formula, symmetry, system, method, remark, result
MgNi3B2, P6422, r2SCAN structure, HSE, -, mean Fermi velocity 4.07 ×10⁵ m/s
interstitial H at the Σ7 (321)[-111] symmetric tilt grain boundary in CsCl-type RuAl, -, with 1.0 solute atoms per square nanometre, RPBE, not checked against measurements, segregation energy from the same sort of site in bulk RuAl (negative if bound) (most stable site) -0.40 eV
"CH3CCH2 adsorbed at the Ni-terminated (100) face of δ-Ni2Si, with axes b < a < c", -, -, rev-vdW-DF2, -, shortest bond from adsorbate C to surface Ni 2.08 Å; shortest bond from adsorbate C to surface Si 1.91 Å; longest C-H bond length within the adsorbate 1.10 Å; longest C-C bond length within the adsorbate 1.51 Å
SiO2-covered Si(001) (model #3), -, Si atom (bonded to 1 H at 1.50 Å and 4 O at 1.68 to 1.76 Å; bonded to the added H; 3.2 Å into the amorphous SiO2 from the interface) at interstitial H (charge -1; 4.5 Å into the amorphous SiO2 from the interface) in a stack, PBEsol ΔSCF on HSE06 geometries, atoms' shifts narrowly missed their lab check; one small model of the interface; the frozen core made Si's shifts 12% too large in test molecules; includes this model's interface dipole, core-level Si 2p binding-energy shift (relative to the mean line inside the Si without the defect) 1.55 eV; initial-state part of the Si 2p shift (relative to the mean line inside the Si without the defect) -0.35 eV; final-state (screening) part of the Si 2p shift (relative to the mean line inside the Si without the defect) 1.90 eV
native copper oxide modeled as Cu2O(100) with 5.6 bridging OH nm⁻², -, "tetrakis(dimethylamido)hafnium adsorbed on a full inhibitor layer of acetylacetone (enol) (bound by Hacac + OH* → C5H7O2* + H2O; 2.8 per nm²), simulation cell cross-section 1.43 nm²", rev-vdW-DF2//r²SCAN+rVV10, not checked against measurements, molecular adsorption energy (negative if bound) -0.51 eV
cubic RhAl, Pm-3m, O diffusing interstitially, RPBE + harmonic transition-state theory on rescaled r²SCAN geometries and vibrations, "not checked against measurements; most of the impurity would be trapped at vacancies, so a measured diffusivity would be lower", log10 of the diffusivity in m²/s (100 °C) -10.9; log10 of the diffusivity in m²/s (400 °C) -8.9; log10 of the diffusivity in m²/s (800 °C) -8.1; activation energy of diffusion (Arrhenius slope at 400 °C) 0.32 eV; log10 of the diffusion prefactor D0 in m²/s (400 °C) -6.6
"Si(111), with one H on each top Si atom", -, "etch step (*Si)GeH2(OH) + HCl(g) → *SiH + GeH2Cl(OH)(g) (HCl breaking the last Ge-Si back bond), 1.15 nm² cell", HSE06-D3(BJ)//r²SCAN+rVV10, "its k-points omit Γ, so the gap may be too wide", "lowest unoccupied level of the slab (after the step, with any gaseous product gone, relative to vacuum) -3.45 eV"
electron-attachment-induced fragmentation of vapor-phase CoFCl into CoF⁻ and neutral Cl, -, -, B2GP-PLYP-D3(BJ)//ωB97X-D3(BJ), not checked against measurements, thermochemical threshold energy at 0 K 2.88 eV
monoclinic HfO2, P2_1/c, "Ta_Hf, charge -1, spin 1, about C1 symmetry, nucleus: Hf with 7 O at 2.04 to 2.26 Å, 3.39 Å from the atom with the most spin", HSE, hardly checked against measurements for such a metal; the isotropic part lacks core polarization, isotropic ¹⁷⁷Hf hyperfine coupling a 6.11 MHz; axial ¹⁷⁷Hf hyperfine coupling b (A∥ = a + 2b) -0.13 MHz
the gas-phase protolysis SnCl2 + CH3OH → Sn(CH3O)Cl + HCl, -, -, collision-limit rate theory on ωB97M-V//ωB97X-D3(BJ), "this method missed its lab check on rates; no saddle was found, and the real rate may be far lower", "log10 of an upper bound on the rate constant in cm³ molecule⁻¹ s⁻¹ (100 °C, high-pressure limit) -17.0; log10 of an upper bound on the rate constant in cm³ molecule⁻¹ s⁻¹ (200 °C, high-pressure limit) -15.5; log10 of an upper bound on the rate constant in cm³ molecule⁻¹ s⁻¹ (300 °C, high-pressure limit) -14.6; log10 of an upper bound on the rate constant in cm³ molecule⁻¹ s⁻¹ (400 °C, high-pressure limit) -13.9"
gas-phase dissociative ionization e⁻ + SiMe3(StBu) → SiMe3⁺ + StBu + 2 e⁻, -, -, B2GP-PLYP-D3(BJ)//ωB97X-D3(BJ), not checked against measurements, thermochemical threshold energy at 0 K 9.97 eV
cubic zinc-blende GaN with 8.33% of the cations substituted by Mg and 8.33% by Hf, -, "fully relaxed, single Ga40Mg4Hf4N48 SQS", GGA-PBEsol, the same calculation in HSE06 missed its lab check, calculated band gap (counting any defect levels) 1.57 eV
an SnS-type monolayer of SnSe, -, "at +4% strain along the zigzag axis with the other axis held, uniform polarization reversal at fixed lattice, s is the path length over all atoms", r²SCAN+rVV10, not checked against measurements, polar displacement of the metals along the armchair axis at s = 0.11 Å 0.34 Å; polar displacement of the metals along the armchair axis at s = 0.24 Å 0.26 Å; polar displacement of the metals along the armchair axis at s = 0.34 Å 0.18 Å; polar displacement of the metals along the armchair axis at s = 0.47 Å 0.09 Å; polar displacement of the metals along the armchair axis at s = 0.56 Å 0.00 Å
hydrogen-covered (0001) surface of 4H-SiC, -, "reaction NH2(g) + H* → NH3(g) (abstraction by a radical) at a surface Si atom, slab area 0.98 nm² per cell", r²SCAN+rVV10, charges from the smooth valence density, Bader charge of the reacting Si atom at the transition state 2.63 e; Bader charge of the reacting H atom at the transition state -0.49 e; Bader charge of the reacting N atom at the transition state -0.88 e
Σ5 (430)/(100)[001] asymmetric tilt grain boundary in fcc Rh, -, -, r²SCAN + Landauer transport, this method missed its lab check; may not be converged, specific resistance 0.495 fΩ m²; mean electron reflection probability (incident from the (430) grain) 53.4 %; mean electron reflection probability (incident from the (100) grain) 54.3 %; Landauer conductance per area 1.088 ×10¹⁵ S/m²
single W adatom on the Ru(0001) surface whose outermost layer is one-quarter Si, -, -, transition-state theory on r²SCAN+rVV10 with PBEsol's prefactor, "not checked against measurements; the slab's magnetism may be an artefact; the added element's arrangement is assumed; the prefactor is assumed, and may be tenfold off", rate per path of exchange with a surface atom (25 °C) 4.9 s⁻¹; rate per path of exchange with a surface atom (100 °C) 1100 s⁻¹; rate per path of exchange with a surface atom (250 °C) 520000 s⁻¹; rate per path of exchange with a surface atom (400 °C) 1.6e+07 s⁻¹
fcc Al bicrystal with substitutional Pb at its Σ5 (210)[001] symmetric tilt boundary, -, "coverage of 1 Pb per 0.18 nm² of grain boundary, strained in tension perpendicular to the boundary at 0 K without Poisson contraction, 32-site bicrystal supercell with a smallest lateral dimension of 4.0 Å and boundaries separated by 15 Å", r²SCAN, not checked against measurements, change in the ideal tensile strength from the clean boundary's -51.6 %
α-quartz SiO2, -, "Mg_Si, charge -2, C2 symmetry, atom: the defect's Mg, with 4 O as neighbours", r²SCAN, -, "single-atom (Einstein) wavenumber (stiffest axis, with all other atoms held) 467 cm-1; single-atom (Einstein) wavenumber (middle axis, with all other atoms held) 442 cm-1; single-atom (Einstein) wavenumber (softest axis, with all other atoms held) 438 cm-1"
dissociation of adsorbed SiClN(CH3)2 into adsorbed N(CH3)2 and SiCl on the Si-terminated (112) surface of tetragonal MoSi2, -, -, r²SCAN+rVV10//rev-vdW-DF2, the same calculation in rev-vdW-DF2 missed its lab check, activation barrier from the adsorbed reactant 0.22 eV
gas-phase reaction Y(OSiMe3)3 → Y(OSiMe3)2 + OSiMe3, -, -, a collision-limit estimate on ωB97M(2)//PBE0-D3(BJ), not checked against measurements, log10 of an upper bound on the high-pressure rate constant in s⁻¹ (200 °C) -41.1; log10 of an upper bound on the high-pressure rate constant in s⁻¹ (300 °C) -30.7; log10 of an upper bound on the high-pressure rate constant in s⁻¹ (400 °C) -23.5
pristine NiAl(110), -, "S atom (bonded to 2 H, and to Ni of the surface) of intact adsorbed H2S, surface coverage 1.08 nm⁻²", r²SCAN on r²SCAN+rVV10 geometries, -, "Bader charge of S (ground state) 0.04 e; Bader charge of S (with the core hole, counting its charge) -0.16 e; adsorbate's gain of Bader electrons with the core hole (which overstates the charge transfer) 0.67"
clean Mo(110) surface, -, "diethyl disulfide adsorbed, simulation cell cross-section 1.12 nm²", RPBE//r²SCAN+rVV10, not checked against measurements, molecular adsorption energy (negative if bound) -0.69 eV
cubic BAs, F-43m, "Ru_B, charge state +1, free-carrier scattering neglected, defect concentration 1 × 10²⁰ cm⁻³, T = 300 K, RTA", PBEsol (partly with r²SCAN force constants) + T-matrix and Boltzmann transport, "the same calculation in r2SCAN missed its lab check on dopants that give free carriers; from a small supercell, whose images affect the defect strongly", phonon frequency (below which 50% of the heat is carried) 4.3 THz; phonon mean free path (below which 50% of the heat is carried) 210 nm
zinc-blende InP, F-43m, "interstitial H, charge +1, atom: In with 1 H at 2.14 Å and 3 P at 2.50 Å, 2.1 Å from the defect", r²SCAN ΔSCF, "such values missed their lab check, which had only other elements; one k-point can split like atoms by about 0.3 eV", core-level In 3d binding-energy shift (relative to the perfect crystal) 0.87 eV; initial-state part of the In 3d shift (relative to the perfect crystal) 0.87 eV; final-state (screening) part of the In 3d shift (relative to the perfect crystal) 0.00 eV